Computed values

Q: What does PBEsol give for a thin (010)-oriented layer of BaSi2 (barium disilicide) (about 8 Å thick, with Ca for the outermost Ba)?
A: The density of states within about 0.2 eV of the Fermi level is 0.403 states/eV per atom.

Task: estimate the HSEsol result for a thin (110)-oriented layer of AlMoTi2 (about 14 Å thick, with Ta for the outermost Ti).
Answer: density of states within about 0.2 eV of the Fermi level 0.437 states/eV per atom

Task: estimate the PBEsol result for GaIr2LaTi (I-4m2, no. 119).
Answer: density of states within about 0.2 eV of the Fermi level 0.811 states/eV per atom

Q: What does r2SCAN give for the (11-20) surface of Au2BiCu2Sn3 (P3m1, no. 156) (4.3 Å film) (remark: doubtful)?
A: The density of states within about 0.2 eV of the Fermi level is 0.401 states/eV per atom.

Q: What does PBEsol give for the (110) surface of AuMoTi2 (Fm-3m, no. 225) (4.5 Å film)?
A: The density of states within about 0.2 eV of the Fermi level is 1.059 states/eV per atom.

Task: estimate the HSE06 result for the (110) surface of Ba2Cd (I4/mmm, no. 139) (11.9 Å film).
Answer: density of states within about 0.2 eV of the Fermi level 0.922 states/eV per atom

Q: What does optPBE-vdW give for a thin (110)-oriented layer of Ru2SiW (about 8 Å thick (on the ordered crystal's own axes), with Ni for the outermost Ru) (remark: doubtful)?
A: The density of states within about 0.2 eV of the Fermi level is 0.604 states/eV per atom.

Task: estimate the r2SCAN result for the (110) surface of MoNb3W4 (P4mm, no. 99) (6.7 Å film).
Answer: density of states within about 0.2 eV of the Fermi level 0.999 states/eV per atom